Ni11AsSi4 in P4/mmm, middle pair by OFR2 (remark: doubtful: it includes the strain energy of another functional's geometry) -> pair binding energy (negative = bound) 0.217 eV
PtAu5Sn6Sb6 in P1, middle pair by HISS (remark: doubtful: it includes the strain energy of another functional's geometry) -> pair binding energy (negative = bound) -0.196 eV
Ti₃Ba₃PO₈ in Cm, small pair separation by DFT-HSE06 (remark: doubtful: it includes the strain energy of another functional's geometry) -> pair binding energy (negative = bound) -5.010 eV
Pt₈PdNi₇ in I4/mmm, intermediate pair configuration by DFT-HSE06 (remark: doubtful: it includes the strain energy of another functional's geometry) -> pair binding energy (negative = bound) -0.295 eV
BeMg₇C₁₆ in Cm, small pair separation by DFT-PBEsol -> pair binding energy (negative = bound) -0.528 eV
Al₆In₅CdN₁₂ in Amm2, small pair separation by DFT-r2SCAN -> pair binding energy (negative = bound) -0.011 eV
Cu₄Sc₄PO₇ in P-3m1, distant dopant pair by DFT-PBEsol -> pair binding energy (negative = bound) 0.348 eV
Ga₇InAsP₇ in Pm, distant dopant pair by DFT-HSE06 (remark: doubtful: the cells may differ in a second way, such as a distortion that only some of them made, so their differences needn't come from the stated change) -> pair binding energy (negative = bound) 0.092 eV
Ga₃In₉SbSe₁₁ in Cm, small pair separation by MACE-MPA-0+D3(BJ) (machine-learned potential) -> pair binding energy (negative = bound) -0.076 eV
Bi₂Sr₄Rb₂O₉F in P1, small pair separation by DFT-HSE06 (remark: doubtful: it includes the strain energy of another functional's geometry) -> pair binding energy (negative = bound) -2.625 eV
Mg5CrSi6O18 in P-1, middle pair by SevenNet-0 (machine-learned potential) (remark: doubtful: the cells may differ in a second way, such as a distortion that only some of them made, so their differences needn't come from the stated change) -> pair binding energy (negative = bound) 0.310 eV
ZrNa₂Ge₂SO₆ in P1, distant dopant pair by vdW-DF2 (remark: doubtful: it includes the strain energy of another functional's geometry) -> pair binding energy (negative = bound) 0.634 eV
Ga₉In₂Zn₁₀Cu₃La₆ in P2, distant dopant pair by DFT-r2SCAN -> pair binding energy (negative = bound) 0.221 eV
Hf3Ti3TeS5Se6 in P3, far pair by r2SCAN+D3(BJ) (remark: doubtful: the reference from which the result counts may be unsound) -> pair binding energy (negative = bound) -0.515 eV
CoPt3Ni2Al5Cd in C2/m, close pair by PET-OMat-S (machine-learned potential) (remark: not the ground state) -> pair binding energy (negative = bound) -0.158 eV
Ir₂Fe₂₅ in Immm, small pair separation by PET-OMat-S (machine-learned potential) -> pair binding energy (negative = bound) 0.116 eV